Simulation summary

compound; symmetry; system; method; remark; result
Sr2BeN2; No. 139; -; PBEsol; -; lowest Γ-point phonon frequency excluding acoustic modes (imaginary reported as negative) 108.5 cm-1
KNaAg2C4N4; No. 10; pressure: 6 GPa; PET-OMat-S (machine-learned potential); without LO-TO splitting; top zone-centre optical mode 2191 cm-1